1. Li₄NiH₄ [P4₂/n]: r²SCAN density 1.99 g/cm^3, energy above the convex hull of competing phases 92 meV/atom, E_coh per atom 2.58 eV atom⁻¹
2. LiCu3Re6Te3Se6S2 [R-3c]: r²SCAN density 7.54 g/cm^3, energy above the convex hull of competing phases 35 meV/atom, E_coh per atom 4.52 eV atom⁻¹
3. Ti2AlC [P4/nmm]: r²SCAN density 4.15 g/cm^3, energy above the convex hull of competing phases 164 meV/atom, E_coh per atom 5.77 eV atom⁻¹, DOS at EF 0.46 per eV per atom [experimental value: Ti2AlC (P63/mmc): density 4.11 g/cm³]
4. Ba₁₅O₁₄ [P3̄m1]: optB86b-vdW density 5.91 g/cm^3, energy above the convex hull of competing phases 9 meV/atom, DOS at EF 0.13 per eV per atom